| formula | system | theory | remark | quadrupole coupling C_Q of ¹⁷O [MHz] |
|---|---|---|---|---|
| amorphous InGaZnO4 of low density (4.75 g/cm³) | O atom (bonded to 1 In and 2 Ga; 2.17 Å from the defect) at interstitial H (charge -1; as a hydroxyl; nearest metals In at 2.7 Å, In at 2.8 Å, In at 2.8 Å, Ga at 2.8 Å and Ga at 2.9 Å) | LAK on r2SCAN geometries | such values missed their lab check; a learned potential made the glass; it may ionize in a larger cell; metals trap two of the electrons, and in HSE06 such forms are almost never as stable as charge +1; includes a lasting rearrangement of the glass | 5.24 |